| Crystal | Theory | Remark | lg(k_fwd/s⁻¹) at 200 °C | lg(k_fwd/s⁻¹) at 300 °C | lg(k_fwd/s⁻¹) at 400 °C | log10 of the reverse rate coefficient in s⁻¹ per surface site at 300 °C, for unit coverages of the reacting species | log₁₀ of the surface reaction probability per collision from the gas phase at 300 °C |
|---|---|---|---|---|---|---|---|
| H2* dissociation to 2 H* on Mo(111) | harmonic transition-state theory on optB88-vdW//rev-vdW-DF2 | the same calculation in rev-vdW-DF2 missed its lab check on barriers | 12.4 | 12.5 | 12.5 | 4.5 | -0.7 |